[N12] CdPSe2S, Sb dopant on a Se site in a sheet, site fraction 1/12 (remark: doubtful): WF = 5.1 eV
[DFT-LDA] YAgSi (Pnma), (100) surface, 14.1 Å film: WF = 2.7 eV
[DFT (r2SCAN)] Sc5IrNi4 (P4/mmm), (101) surface, 9.2 Å film: WF = 3.6 eV
[DFT (PBEsol)] La3GeS2 (11-20) (P-3m1, trigonal), 10.6 Å thick film: WF = 3.0 eV
[DFT (r2SCAN)] Y3Sb2S (10-10) (P-3m1, trigonal), 14.4 Å thick film: WF = 3.4 eV
[WC] Pd4Au3In2 (C2/m), (100) surface, 8.3 Å film: WF = 4.7 eV
[HSEsol] Hf4VGa3 (I4/mcm), (101) surface, 11.6 Å film: WF = 3.8 eV
[DFT (PBEsol)] TiMnSb (11-20) (P63/mmc, hexagonal), 6.7 Å thick film (remark: doubtful): WF = 4.2 eV
[hybrid DFT (HSE06)] Rh2Ni3 (10-11) (R-3m, rhombohedral), 8.9 Å thick film (remark: doubtful): WF = 4.4 eV
[DFT (PBEsol)] SrNiSiN (P4/nmm), (100) surface, 7.5 Å film: WF = 3.1 eV
[DFT (r2SCAN)] Pb5CdS6 (010) (C2/m, monoclinic), 6.2 Å thick film (remark: doubtful): WF = 4.3 eV
[optB88-vdW] Ti2NbPd8 (C2/m), (001) surface, 18.0 Å film: WF = 4.1 eV
[DFT (r2SCAN)] VTa2NbC4 (11-20) (R3m, rhombohedral), 4.6 Å thick film: WF = 4.1 eV
[v2-sregTM] CaLa4N4 (100) (I4/m, tetragonal), 8.2 Å thick film: WF = 2.1 eV
[DFT (r2SCAN)] Au2GeSb (R-3m), (11-20) surface, 4.0 Å film (remark: doubtful): WF = 4.4 eV
[vdW-DF] Mn2CrCGe (100) (I4/mcm, tetragonal), 10.4 Å thick film: WF = 3.5 eV